## zinc-blende GaAs, complex of a S-on-As substitution and a Si-on-As substitution, in the q = 0 charge state
r²SCAN results
remark: such values missed their lab check; one k-point can split like atoms by about 0.3 eV
ΔE_B(As 3d) relative to the perfect crystal (initial state, mean of 2 atoms 3.4 Å from the defect centre): 0.01 eV
ΔE_B(As 3d) relative to the perfect crystal (initial state, mean of 4 atoms 5.3 Å from the defect centre): 0.11 eV
initial-state As 3d BE shift vs. pristine bulk (one atom, 6.0 Å from defect center): 0.12 eV